With r2SCAN meta-GGA, we obtain for hexagonal potassium hexafluorogermanate (No. 186) an elastic constant (C11) of 51.8 GPa, an elastic constant (C12) of 19.5 GPa, an elastic constant (C13) of 17.5 GPa, an elastic constant (C33) of 45.8 GPa and an elastic constant (C44) of 14.2 GPa.